Calculated properties

Q: What does r2SCAN+U give for rhombohedral ZnCr2SnO6 (R3, #146)?
A: The mean Bader charge (Zn) is 1.38 e, the mean Bader charge (Cr) is 1.88 e, the mean Bader charge (Sn) is 2.52 e and the mean Bader charge (O) is -1.28 e.

Q: What does DFT (r2SCAN) give for orthorhombic BaB4S7 (Pmn2_1, #31)?
A: The mean Bader charge (Ba) is 1.54 e, the mean Bader charge (B) is 1.61 e and the mean Bader charge (S) is -1.14 e.

Task: estimate the DFT (r2SCAN) result for tetragonal Ni2AgGa2 (P4/mbm, #127).
Answer: mean Bader charge (Ni) -0.33 e, mean Bader charge (Ag) -0.02 e and mean Bader charge (Ga) 0.34 e

Task: estimate the DFT (r2SCAN) result for monoclinic ordered Zr0.5Ti0.5Ni (P2_1/m, #11).
Answer: mean Bader charge (Zr) 1.47 e, mean Bader charge (Ti) 1.31 e and mean Bader charge (Ni) -1.39 e